p(2×2)-reconstructed clean Si(100) with buckled dimers, one impact of a neutral 25 eV F atom, incident perpendicular to a 0 K slab, targeted 0.1 Å from the uppermost Si atom, undeflected path passing 0.10 Å from a top Si atom and 1.82 Å from one 1.4 Å below the top, depths positive below and negative above the uppermost host atom by r²SCAN molecular dynamics (remark: the pseudopotentials make the closest collision's repulsion too low; one trajectory, not a mean) → kinetic energy carried by the projectile 0.6 fs into the trajectory 25.95 eV, kinetic energy carried by the projectile 4.4 fs into the trajectory 26.68 eV, kinetic energy carried by the projectile 8.2 fs into the trajectory 28.58 eV, kinetic energy carried by the projectile 11.8 fs into the trajectory 29.01 eV, kinetic energy carried by the projectile 15.6 fs into the trajectory 2.53 eV, kinetic energy carried by the projectile 21.2 fs into the trajectory 1.61 eV